Simulation summary

optB88-vdW gives Cu3AsTe4 (space group I-42m) a volume of 28 Å³ per atom.
DFT-LDA predicts that HfTaW2Ge2 (space group P4mm) has a density of states within about 0.2 eV of the Fermi level of 0.656 states/eV per atom.
DFT-LDA gives Sc5SiSe4S (space group C2/m) a calculated band gap of 0.0 eV.
rev-vdW-DF2 gives S (space group Cmcm) (remark: doubtful) a hole mass (harmonic mean over directions) of 0.594 m_e.
MACE-MPA-0 (machine-learned potential) predicts that Bi2PbO5 (space group Cmc21) (remark: without LO-TO splitting) has a highest zone-center phonon frequency of 599 cm⁻¹.
optPBE-vdW predicts that MnBr3 (space group R-3) (magnetic moments reversed on every other (10-10) plane) has a net magnetic moment of 0.0 μB per atom.
PET-OMat-S (machine-learned potential) predicts that Cu3AsS3Se (space group Ama2) has a bulk modulus of 70 GPa.
DFT (PBEsol) predicts that HgZn4S2Se3 (space group R3m) (-2.4% isotropic strain within the (10-10) plane) has a volume of 22 Å³ per atom.
r2SCAN meta-GGA predicts that Al3In3P2N3Sb (space group Pmm2) has a density of 4.916 g/cm³, a mean distance to the nearest neighbour of 2.149 Å, a lattice constant a of 3.923 Å, a lattice constant b of 10.38 Å, a lattice constant c of 5.400 Å and a mean distance from the N site to its 4 nearest neighbours of 2.104 Å.
DFT-LDA gives TiNb3B4 (space group Pmm2) a density of states within about 0.2 eV of the Fermi level of 0.285 states/eV per atom.
TPSS predicts that Ag4SiGeS6 (space group Cm) (under 8 GPa pressure) has a calculated smallest direct gap of 1.304 eV.
r²SCAN+D3(BJ) predicts that C4HN5 (space group P21/c) (+2.4% biaxial strain in the (010) plane, other dimensions held) has a mean electron effective mass of 3.00 electron masses.